{"compound": "bare RuAl(110) surface", "system": "surface Al atom (bonded to 6 Ru and 4 Al, and to W of the adsorbate; 0.1 Å below the adsorbate-free surface's top heavy atom; one of 2 alike) beside reacted WCl5 (split into Cl3W (on Al and Ru) and 2 × Cl (on Al and Ru)), at a coverage of 1.00/nm²", "method": "PBEsol ΔSCF on r2SCAN+rVV10 geometries", "remark": "its lab check passed, but had no case like this; other products may be lower", "EB(Al 2p3/2) − EB(substrate Al 2p3/2) [eV]": 0.32}